Calculated properties

A sheet of Bi2Sb2Se3Te3 in Pm (1 layer) was studied in PBE+D3(BJ), where its average nearest-neighbor distance equals 2.893 Å, its out-of-plane distance between the outermost atoms equals 7.461 Å, its unit-cell parameter a equals 4.177 Å and its cell length b equals 7.240 Å.
Within PBE, a (110)-oriented tetragonal HfS2 surface in I-42d (5.8-Å-thick slab) (remark: doubtful: the cells may differ in a second way, such as a distortion that only some of them made, so their differences needn't come from the stated change) is found to have an average nearest-neighbor distance of 2.422 Å, a film thickness (nucleus to nucleus) of 3.386 Å and a minimum nearest-neighbour distance of 2.409 Å.